DFT results

[rev-vdW-DF2] Po6Bi2As4Se3 (No. 12): energy of mixing from Po2As2Se and Po2Bi2Se in the R-3m structure = 18.71 meV/atom